Calculated properties

- bixbyite diindium trioxide, N_i, charge +2, spin 1/2, about C1 symmetry, nucleus: In with 5 O at 2.11 to 2.16 Å, 3.28 Å from the atom with the most spin: PBEsol on HSE06 geometries ¹¹⁵In nuclear quadrupole coupling constant 228 MHz, ∫(ρ↑ − ρ↓) dV over the atom's Voronoi cell 0.009 electrons